[r2SCAN] CoW2(101) surface [I4/mcm], thickness t = 11.1 Å: density of states N(E) averaged over approximately EF ± 0.2 eV = 0.937 states/eV per atom
[r²SCAN+rVV10] ZnPt2ScLa(100) surface [I-4m2], thickness t = 8.1 Å: density of states N(E) averaged over approximately EF ± 0.2 eV = 0.728 states/eV per atom
[BEEF-vdW] La4Ba2Sb3O2(101) surface [I4/mmm], thickness t = 4.8 Å: density of states N(E) averaged over approximately EF ± 0.2 eV = 1.251 states/eV per atom
[HSE12s] RhMoTi3(001) surface [Cmcm], thickness t = 8.8 Å: density of states N(E) averaged over approximately EF ± 0.2 eV = 0.700 states/eV per atom
[optB86b-vdW] AgAuSb(110) surface [F-43m], thickness t = 4.5 Å: density of states N(E) averaged over approximately EF ± 0.2 eV = 0.538 states/eV per atom
[LDA] FeMn2As [F-43m]: density of states N(E) averaged over approximately EF ± 0.2 eV = 0.840 states/eV per atom, mean Fermi speed = 1.657 10⁵ m/s, spin polarization near the Fermi level = 91.22 %, highest spin magnetic moment among all atomic sites = 2.491 Bohr magnetons
[BEEF-vdW] VZr2Te4 [C2/m]: density of states N(E) averaged over approximately EF ± 0.2 eV = 0.502 states/eV per atom, spin polarization near the Fermi level = 6.39 %, highest spin magnetic moment among all atomic sites = 2.219 Bohr magnetons
[PBEsol] RhTa4, film, in (110) orientation,, film thickness ~10 Å, {310}-oriented with respect to the parent cubic axes, Ti in place of the outermost Ta: density of states N(E) averaged over approximately EF ± 0.2 eV = 1.194 states/eV per atom